Simulation summary

Compound	Symmetry	System	Functional	Remark	Result	experimental value
SnSi2CGe2	P3m1	Bi_Sn, 1 in 4	PBE0	-	calculated energy gap between occupied and unoccupied states 0.000 eV	-
MgZn2O3	P3m1	neutral V_Mg, under +0.75% of biaxial strain in the (0001) plane ({111} on the underlying cubic axes), 24-atom cell, from the pure elements	PET-OMat-S (machine-learned potential)	-	formation energy 7.85 eV	-
Ca2MgP2O8	R-3m	-	PBE	-	formation energy -2.64 eV per atom	-
AlBN2	R3m	neutral V_N (next to 1 B), 28-atom cell, from the pure elements	PBE	-	formation energy 4.33 eV	-
HfZrCN	P4/mmm	neutral V_Zr, 32-atom cell, from the pure elements	PBE	doubtful: it includes the strain energy of another functional's geometry	formation energy 6.05 eV	-
ZrSiO4	I41/amd	(110) slab, 4.7 Å film	RPBE	-	ionization energy 7.52 eV	-
Ti2CGe MAX phase	P63/mmc	-	r2SCAN	-	DOS near E_F (about ±0.4 eV) 0.386 states/eV per atom	-
Al2NP	P3m1	(11-20) slab, 7.0 Å film	r2SCAN	-	EA 3.51 eV	-
ordered Mg0.5Zn0.5SiO3	R3	-	PBE	-	stiffness matrix element C44 57.93 GPa; Γ-point frequency of the computational cell's topmost phonon branch 754.1 1/cm; ν_VRH 0.281; polycrystalline longitudinal sound velocity 8.424 km s⁻¹; polycrystalline shear wave velocity 4.652 km s⁻¹; θ_D^el 736.5 K	-
CoPtSi4	R-3m	Ga substituting for Pt, 25% Ga	PBE	-	a-axis length 3.877 Å; unit-cell edge length c 20.29 Å; mean dopant-site bond length (CN = 8) 2.571 Å; per-atom volume change ΔV/V_0 1.114 %	-
ordered Ge0.5Si2.5N4	Pm	neutral V_Si (site 1 of 5), 28-atom cell, from the pure elements	MACE-MPA-0 (machine-learned potential)	-	formation energy 11.54 eV	-
trechmannite (AgAsS2)	-	-	PBE	-	calculated largest eigenvalue gap in the neighborhood of the Fermi level 1.072 eV; calculated energy gap between occupied and unoccupied states 1.072 eV	AgAsS2 (phase not stated): band gap 2.08 eV (295 K, indirect, polarization perpendicular to crystal axis, indirect absorption edge)